DFT results

crystal	system	method	remark	300 K lattice thermal conductivity at a defect density of 1E17 cm-3 [W/m-K]	lattice component of the thermal conductivity at room temperature with 1 × 10¹⁸ defects per cm³ [W/m-K]	κ_lat(300 K) at a defect concentration of 1×10¹⁹ cm⁻³ [W/m-K]	lattice thermal conductivity (LTC) with 1 × 10^20 defects/cm^3 at room temperature [W/m-K]
4H-SiC	substitutional F on the C site (FC), 4H polytype, hexagonal (h) C site, charge -1, F relaxed off the site, no free-carrier scattering, averaged over directions	HSE06 (partly with r2SCAN force constants) + T-matrix and Boltzmann transport	the same calculation in r2SCAN missed its lab check on dopants that give free carriers; the defect's scattering is probably a little low; from a small supercell, whose images affect the defect strongly	469	447	340	172